Computed values

[PBEsol] NbGa12 (space group Im-3): density of states within about 0.4 eV of the Fermi level = 0.426 states/eV per atom
[r2SCAN] AuCu7 (space group Fm-3m): bulk modulus = 161 GPa
[r²SCAN+D3(BJ)] YAlCl6 (space group C2): volume = 26 Å³ per atom
[r2SCAN] Ba4Sn2SO7 (space group C2/m): density = 6.042 g/cm³, mean distance to the nearest neighbour = 2.254 Å, lattice constant a = 6.241 Å, lattice constant b = 13.23 Å, lattice constant c = 6.212 Å, β of the conventional cell = 94.28 °